- Sn₂Ag₂LaSr in P-3m1: optB86b-vdW volume per atom 27 Å³/atom